| Crystal | Symmetry | System | Theory | Remark | Calculated energy band gap [eV] |
|---|---|---|---|---|---|
| Co$_3$Ga$_4$ | R$\bar{3}$m | - | r²SCAN | - | 0.00 |
| CdMgSTe | R3m | (11$\bar{2}$0)-oriented surface, t$_{film}$ = 4.3 Å | HISS+SOC | - | 3.65 |
| PbSr$_2$ | Pnma | (001)-oriented surface, t$_{film}$ = 10.1 Å | HSE06 | - | 0.24 |
| AlSeZr | P4/nmm | - | HSE06 | - | 0.00 |
| CaZnTeO5 | C2/c | (110) surface, 10.1 Å film | HISS+SOC | - | 4.90 |
| Bi2S2Se | Immm | - | PBEsol | - | 0.77 |
| AgAu$_4$Mn | P4/mmm | (110)-oriented surface, t$_{film}$ = 9.5 Å | HSEsol | not the ground state | 0.00 |
| AlPtY$_4$Zn$_2$ | R$\bar{3}$m | (11$\bar{2}$0)-oriented surface, t$_{film}$ = 7.5 Å | r²SCAN | - | 0.00 |
| FrInO$_2$ | I$\bar{4}$2d | - | vdW-DF-cx | - | 1.73 |
| AgSr$_2$ | I4/mcm | (101)-oriented surface, t$_{film}$ = 10.5 Å | HSE06 | - | 0.00 |
| Mg$_2$SiZn | Amm2 | (010)-oriented surface, t$_{film}$ = 7.8 Å | MS-PBEl | - | 0.00 |
| BeCs$_4$P$_2$ | R$\bar{3}$m | (11$\bar{2}$0)-oriented surface, t$_{film}$ = 12.0 Å | r2SCAN+SOC | - | 0.89 |
| AgAlScZn | F$\bar{4}$3m | (110)-oriented surface, t$_{film}$ = 4.5 Å | PBEsol | - | 0.00 |
| VW4Si10 | Fmmm | (010) surface, 7.8 Å film | N12 | - | 0.00 |
| KZrSe2F | P21/m | (010) surface, 3.8 Å film | r²SCAN | - | 2.32 |
| MoPtTi$_3$ | Cmcm | (001)-oriented surface, t$_{film}$ = 4.4 Å | LDA | - | 0.00 |
| orthorhombic BeN$_2$Si | - | (100)-oriented surface, t$_{film}$ = 12.4 Å | WC | - | 2.46 |
| GaPt$_4$Sc$_5$ | P4/mmm | - | HSE06 | - | 0.00 |
| Pd2InSb | P21/c | (010) surface, 9.4 Å film | r²SCAN | - | 0.00 |
| Zr4CoGa | P4/mcc | (101) surface, 8.3 Å film | r²SCAN | - | 0.00 |
| Mo$_3$Nb$_2$Ta | Cmmm | - | PBEsol | - | 0.00 |
| CrSi$_2$Ti$_2$ | P4/mbm | - | SG4 | - | 0.00 |
| Ca$_4$MgSr | P4/mmm | - | HSE12s | - | 0.00 |
| BiPd$_4$Pt | - | slab cut parallel to the (010) plane, ~8 Å thick, indexed on the ordered crystal's axes, outermost Pd replaced by Zn | HSE06 | - | 0.00 |
| K2RuBr6 | C2/m | (110) surface, 11.7 Å film | BLYP | - | 0.00 |
| YScCu | P4/nmm | (101) surface, 11.1 Å film | HSE06 | - | 0.00 |
| AgAlZr | P6$_3$/mmc | - | rev-vdW-DF2 | - | 0.00 |
| FeNi$_5$ | Cmmm | (010)-oriented surface, t$_{film}$ = 20.8 Å | HSEsol | - | 0.00 |
| BiMg$_8$ | I4/mmm | (101)-oriented surface, t$_{film}$ = 12.1 Å | HSE06 | - | 0.00 |
| Sn$_2$V | P6$_4$22 | - | r²SCAN | - | 0.00 |
| FeNi$_3$ | P4/mmm | (110)-oriented surface, t$_{film}$ = 5.2 Å | HSE12s | - | 0.00 |
| In3Te2S2 | P-1 | - | LDA | - | 0.00 |